transition-state theory on rev-vdW-DF2//r²SCAN+rVV10 gives the reaction O-H* + Ru(EtCp)(NC4H4) → O-Ru(EtCp)* + pyrrole (Ru(EtCp)(NC4H4) = (ethylcyclopentadienyl)(pyrrolyl)ruthenium) at a full inhibitor layer of bis(dimethylamino)dimethylsilane (bound by SiMe2(NMe2)2 + H* → SiC4H12N* + C2H7N; 2.1 per nm²) on amorphous SiO2 with 4.1 OH per nm² (1.45 nm² cell, gas at 10 Pa) (remark: not checked against measurements; no saddle was found; one patch of a glass that a learned potential made; the products lie above the transition state; the slab has a lower form; with estimated vibrations) a log₁₀ of the net reaction rate per surface site (s⁻¹) at 150 °C, side reactions ignored of -12.2, a log₁₀ of the net reaction rate per surface site (s⁻¹) at 250 °C, side reactions ignored of -9.2 and a log₁₀ of the net reaction rate per surface site (s⁻¹) at 350 °C, side reactions ignored of -7.2.

transition-state theory on r²SCAN+rVV10 gives the reaction N-H* + B2H6 → N-B2H5* + H2 on a-Si3N4 with 4.3 NH2/nm² and 4.3 NH/nm² (1.16 nm² cell, gas at 10 Pa) (remark: this method missed its lab check on sticking probabilities; a higher saddle may lie on the way; its edge-sharing tetrahedra may be unusually reactive; one patch of a glass that a learned potential made; other bonds change too; the saddle may be that of another motion; the slab has a lower form; with estimated vibrations) a log₁₀ of the net reaction rate per surface site (s⁻¹) at 150 °C, side reactions ignored of -17.4, a log₁₀ of the net reaction rate per surface site (s⁻¹) at 250 °C, side reactions ignored of -13.8, a log₁₀ of the net reaction rate per surface site (s⁻¹) at 350 °C, side reactions ignored of -11.4 and a log₁₀ of the net reaction rate per surface site (s⁻¹) at 450 °C, side reactions ignored of -9.6.